- alpha-quartz SiO2 [P3_221, No. 154], H-C pair (H_i–C_O), charge +1, C1 symmetry, atom: the defect's C, with 1 H and 2 Si as neighbours: r2SCAN meta-GGA maximum eigenvalue of the atom's 3×3 on-site Hessian block (all other atoms frozen) 42.7 eV/Å², middle eigenvalue of the on-site force-constant matrix with all other atoms held fixed 32.6 eV/Å², on-site force constant along the softest direction (all other atoms fixed) 11.1 eV/Å²